Computed values

1. amorphous B₁₇.₆Si₁₀.₉P₆.₇O₆₄.₉: r²SCAN+rVV10 (remark: a learned potential made the glass) dens. 2.117 g/cm^3, Young's modulus of elasticity 39.4 GPa, average coordination number of the cations 3.58, bond length averaged over all bonds 1.496 angstrom, formation energy E_f -2.60 eV atom⁻¹
2. amorphous GeSbTeSe (atomic ratio Ge:Sb:Te:Se = 44:6:29:21): r²SCAN+rVV10 (remark: a learned potential made the glass) dens. 5.226 g/cm^3, Young's modulus of elasticity 28.6 GPa, ⟨CN⟩ 2.94, bond length averaged over all bonds 2.616 angstrom, formation energy E_f -0.0143 eV atom⁻¹
3. amorphous B₁₉.₂Si₁₄.₈P₂.₂O₆₃.₈: r²SCAN+rVV10 (remark: a learned potential made the glass) dens. 2.055 g/cm^3, Young's modulus of elasticity 38.4 GPa, average coordination number of the cations 3.48, bond length averaged over all bonds 1.497 angstrom, formation energy E_f -2.71 eV atom⁻¹
4. amorphous Al₁₇.₄Si₉.₁Nb₈.₄O₆₅.₂: r²SCAN+rVV10 (remark: a learned potential made the glass) dens. 3.238 g/cm^3, Young's modulus of elasticity 93.6 GPa, average coordination number of the cations 4.51, bond length averaged over all bonds 1.788 angstrom, formation energy E_f -3.02 eV atom⁻¹